1L-MoTe$_2$/amorphous Si$_{0.8}$Ti$_{0.2}$O$_2$ interface by r²SCAN (remark: a learned potential made the glass; this method failed its lab check) => gate insulator density ρ$_{ins}$ 2.360 g cm⁻³, electronic contribution to the insulator's dielectric constant 2.444
GaN/amorphous Ge$_2$Ta$_2$O$_9$ interface by r²SCAN (remark: a learned potential made the glass) => gate insulator density ρ$_{ins}$ 5.073 g cm⁻³, electronic contribution to the insulator's dielectric constant 3.100
Si/amorphous Y$_{0.6}$Ga$_{0.4}$O$_{1.5}$ interface by r²SCAN (remark: a learned potential made the glass; this method failed its lab check) => gate insulator density ρ$_{ins}$ 5.062 g cm⁻³, electronic contribution to the insulator's dielectric constant 3.655
Ga$_2$AsP/amorphous Hf$_{0.7}$Ga$_{0.3}$O$_{1.85}$ interface by r²SCAN (remark: a learned potential made the glass; this method failed its lab check) => gate insulator density ρ$_{ins}$ 7.637 g cm⁻³, electronic contribution to the insulator's dielectric constant 3.803
3C-SiC/amorphous Ti$_{0.6}$Zr$_{0.4}$O$_2$ interface by r²SCAN (remark: a learned potential made the glass; this method failed its lab check) => gate insulator density ρ$_{ins}$ 4.085 g cm⁻³, electronic contribution to the insulator's dielectric constant 4.584
4H-SiC/amorphous B$_{0.8}$Y$_{0.2}$O$_{1.5}$ interface by r²SCAN (remark: a learned potential made the glass) => gate insulator density ρ$_{ins}$ 2.598 g cm⁻³, electronic contribution to the insulator's dielectric constant 2.465
amorphous Hf0.7Sn0.3O2 on 4H-SiC by r²SCAN (remark: a learned potential made the glass) => gate insulator density ρ$_{ins}$ 7.950 g cm⁻³, electronic contribution to the insulator's dielectric constant 3.957
amorphous Si0.8Be0.2O1.8 on Si by r²SCAN (remark: a learned potential made the glass; this method failed its lab check) => gate insulator density ρ$_{ins}$ 2.295 g cm⁻³, electronic contribution to the insulator's dielectric constant 2.217
4H-SiC/amorphous Hf$_{0.7}$B$_{0.3}$O$_{1.59}$N$_{0.18}$ interface by r²SCAN (remark: a learned potential made the glass) => gate insulator density ρ$_{ins}$ 7.428 g cm⁻³, electronic contribution to the insulator's dielectric constant 3.824
InAlAs$_2$/amorphous MgO$_{0.73}$N$_{0.18}$ interface by r²SCAN (remark: a learned potential made the glass; this method failed its lab check) => gate insulator density ρ$_{ins}$ 2.819 g cm⁻³, electronic contribution to the insulator's dielectric constant 3.378
amorphous Ge0.9Hf0.1O2 on GaN by r²SCAN (remark: a learned potential made the glass) => gate insulator density ρ$_{ins}$ 3.778 g cm⁻³, electronic contribution to the insulator's dielectric constant 2.525
4H-SiC/amorphous Sc$_{0.5}$Ta$_{0.5}$O$_{1.71}$N$_{0.19}$ interface by r²SCAN (remark: a learned potential made the glass) => gate insulator density ρ$_{ins}$ 6.028 g cm⁻³, electronic contribution to the insulator's dielectric constant 4.359
4H-SiC/amorphous Hf$_{0.8}$Sn$_{0.2}$O$_2$ interface by r²SCAN (remark: a learned potential made the glass) => gate insulator density ρ$_{ins}$ 8.235 g cm⁻³, electronic contribution to the insulator's dielectric constant 3.990
4H-SiC/amorphous B$_{0.7}$Al$_{0.3}$O$_{1.5}$ interface by r²SCAN (remark: a learned potential made the glass) => gate insulator density ρ$_{ins}$ 1.957 g cm⁻³, electronic contribution to the insulator's dielectric constant 2.138
amorphous Al0.5Hf0.5O1.07N0.46 on 4H-SiC by r²SCAN (remark: a learned potential made the glass) => gate insulator density ρ$_{ins}$ 6.771 g cm⁻³, electronic contribution to the insulator's dielectric constant 4.158
GaN/amorphous Zn$_{0.8}$Si$_{0.2}$O$_{0.87}$N$_{0.22}$ interface by r²SCAN (remark: a learned potential made the glass) => gate insulator density ρ$_{ins}$ 4.343 g cm⁻³, electronic contribution to the insulator's dielectric constant 3.645
4H-SiC/amorphous Y$_{0.6}$Be$_{0.4}$O$_{1.3}$ interface by r²SCAN (remark: a learned potential made the glass) => gate insulator density ρ$_{ins}$ 4.478 g cm⁻³, electronic contribution to the insulator's dielectric constant 3.531
4H-SiC/amorphous Al$_{0.6}$Hf$_{0.4}$O$_{1.46}$N$_{0.16}$ interface by r²SCAN (remark: a learned potential made the glass) => gate insulator density ρ$_{ins}$ 5.825 g cm⁻³, electronic contribution to the insulator's dielectric constant 3.468
amorphous La0.9Sc0.1O1.09N0.27 on 4H-SiC by r²SCAN (remark: a learned potential made the glass) => gate insulator density ρ$_{ins}$ 5.794 g cm⁻³, electronic contribution to the insulator's dielectric constant 4.748
amorphous B0.9Nb0.1O1.6 on GaN by r²SCAN (remark: a learned potential made the glass) => gate insulator density ρ$_{ins}$ 1.904 g cm⁻³, electronic contribution to the insulator's dielectric constant 2.176
4H-SiC/amorphous La$_2$Sr$_2$O$_5$ interface by r²SCAN (remark: a learned potential made the glass) => gate insulator density ρ$_{ins}$ 4.973 g cm⁻³, electronic contribution to the insulator's dielectric constant 3.597
amorphous Zr0.7Y0.3O1.85 on Si by r²SCAN (remark: a learned potential made the glass; this method failed its lab check) => gate insulator density ρ$_{ins}$ 5.162 g cm⁻³, electronic contribution to the insulator's dielectric constant 4.233
4H-SiC/amorphous Zr$_{0.6}$Hf$_{0.4}$O$_2$ interface by r²SCAN (remark: a learned potential made the glass) => gate insulator density ρ$_{ins}$ 6.857 g cm⁻³, electronic contribution to the insulator's dielectric constant 4.459
1L-MoTe$_2$/amorphous Ta$_{0.6}$Si$_{0.4}$O$_{2.3}$ interface by r²SCAN (remark: a learned potential made the glass; this method failed its lab check) => gate insulator density ρ$_{ins}$ 5.042 g cm⁻³, electronic contribution to the insulator's dielectric constant 3.119